MnFeIn2O6 (Pc) | r²SCAN | E_form: -1.81 eV/atom
CsP3O8 (P1) | r²SCAN | density ρ: 2.70 g/cm3 | energy above the convex hull of competing phases: 7 meV/atom | atomisation energy per atom: 5.05 eV/atom
W3Pt (P63/mmc) | r²SCAN | cell volume per atom: 15.7 Å^3/atom
Na6Ru3O10 (C2) | r²SCAN | density ρ: 4.36 g/cm3 | atomisation energy per atom: 4.34 eV/atom
Pd2As (P63/mmc) | r²SCAN | E_form: -0.22 eV/atom
FeOCl·2H2O (P1) | r²SCAN | maximum local magnetic moment: 3.56 μ_B | saturation magnetization: 0.00 T | ferromagnetic stabilization energy relative to the lowest competing magnetic order: -296 meV per magnetic atom
full-Heusler Co2MnSi, double counting: fixed, kelvin: 600 | PBEsol+DMFT at 600 K with a fixed double counting | magnetic-ion character at the poorer band edge in DMFT, set to 0 if gapless or if a wide band determines the gap: 0.0 %
PSI (P21/c) | rev-vdW-DF2 | cell volume per atom: 27.8 Å^3/atom
K2CoBr4 (P21/m) | r²SCAN | density ρ: 3.25 g/cm3 | energy above the convex hull of competing phases: -19 meV/atom | atomisation energy per atom: 3.11 eV/atom
AgNi2F6 (P21/c) | a study of an altermagnet's splitting in HSE06 (with r²SCAN+rVV10's k-mesh correction) | mean altermagnetic spin-splitting energy calculated with the HSE06 hybrid functional: 0.030 eV
LiSr2Rh3 (R-3m) | GGA-PBEsol | calculated band gap: 0.00 eV
Cs2BiCrF6 (I4/mmm) | r²SCAN+U | E_form: -2.63 eV/atom